L12 PtNi3 [Pm-3m], -1% biaxial strain in the (111) plane by LDA → V/N 11.2 Å3/atom
Ba3Cu4Sb4 [C2/m] by GGA-PBEsol → formation energy per atom -0.59 eV atom⁻¹
IrAsTe [Pca21, No. 29], -2.25% uniaxial strain along [010], other dimensions held by TASK → electron effective mass 0.75 mₑ
C6H14N4O6 [P21/c, No. 14], +1.5% biaxial strain in the (100) plane by SG4 (remark: doubtful) → hole conductivity effective mass (directional harmonic mean) 6.315 mₑ